First-principles data

We ran RPBE on r2SCAN geometries on lithium replacing titanium (Li_Ti) in TiAlN2 in #141 (alloy with ordered site occupancies) (remark: not checked against measurements) and found that its solution energy of Li relative to bulk Li and bulk Ti is 0.75 eV. We ran PBEsol ΔSCF on r2SCAN+rVV10 geometries on a surface Zr atom (bonded to 6 O, and to Cl of the adsorbate; 1.4 Å below the adsorbate-free surface's top heavy atom) beside intact adsorbed SiMe3Cl on clean m-ZrO2(-111) (adsorbed at an areal density of 0.75/nm²) (remark: its lab check passed, but had no case like this; at best metastable, as a reacted form is lower; less sure for a transition metal in a compound) and found that its ΔBE(Zr 3d5/2) vs. the substrate peak is 0.09 eV. When HF/Si(100)-(2×1)-Br (one Br bonded to each dimer atom) (0.85 intact molecules per nm²) is calculated with r2SCAN+rVV10, the total Bader charge summed over the adsorbate atoms, net of nuclear charge is -0.08 e and the vacuum energy level shift on adsorption is -0.11 eV. We ran HSE06 ΔSCF on r2SCAN+rVV10 geometries on a Si atom (in Cl4Si2; bonded to 3 Cl and Si) of the adsorbed product of the step O-H* + O-Si(SiCl3)Cl2* → (O)2Si(SiCl3)Cl* + HCl (earlier: Si2Cl6 binds at O-H and loses Cl as HCl; SiCl3 = trichlorosilyl) on amorphous SiO2 with 4.1 OH groups/nm² (adsorbed at an areal density of 0.69/nm²) (remark: not checked against measurements; one small patch, and a learned potential made the glass; the surface is metastable, as it has a lower form; the product may have lower forms) and found that its ΔBE(Si 2p3/2) vs. Si bonded to 3 Cl and Si in Si2Cl6(g) is -0.75 eV. We ran r2SCAN+rVV10//rev-vdW-DF2 on splitting of MoO2(CH3)Cl* into co-products MoO2Cl* and CH3* on the (110) face of molybdenum (remark: the same calculation in rev-vdW-DF2 missed its lab check; the barrier may be too low, as DFT didn't follow the whole path) and found that its activation energy from the adsorbed reactant is 0.37 eV. We ran HSE06 ΔSCF on r2SCAN geometries on an O atom (neighbours Ga at 1.83 Å (which has 4 O), Ga at 1.84 Å (4 O), In at 2.21 Å (6 O)) in amorphous multicomponent oxide with In, Ga and Zn cations in a mole ratio of 1:1:2 (defect-free, melt-quenched sample 1) (remark: not checked against measurements; a learned potential made the glass) and found that its oxygen 1s core-level binding energy minus its mean value in the film without defects is 0.51 eV. We ran DFT (r2SCAN) on interstitial Cu in wurtzite GaN in P63mc and found that its net atomic charge of Cu from Bader analysis, defect charge state +1 is 0.47 e. We ran r2SCAN+rVV10 on a 5-layer stack of WS2 in AbA BcB CbC BcB CbC stacking (bottom-up stacking notation, uppercase anions) (remark: not checked against measurements) and found that its avg. ESP at layer 5 atoms minus avg. ESP at layer 4 atoms (bottom-up numbering) is -6.9 mV and its transferred electron density Δn from layer 4 (lower) to layer 5 (upper) is 0.07 ×10¹² cm⁻².